{"formula": "Hf4CuP", "sg": "No. 124", "xc": "r²SCAN+SOC", "near-Fermi-level density of states (DOS, window half-width ≈ 0.4 eV) [states/eV per atom]": 0.772}
{"formula": "HfMoN2", "sg": "No. 149", "xc": "r²SCAN-L", "near-Fermi-level density of states (DOS, window half-width ≈ 0.4 eV) [states/eV per atom]": 0.337}